DFT results

At the MACE-MPA-0 (machine-learned potential) level, Ta2ZnO6 [P42/mnm, tetragonal] shows an E_form of -2.71 eV atom⁻¹.
At the r²SCAN level, PtSrP6 [C2/m, monoclinic] shows an E_form of -0.54 eV atom⁻¹.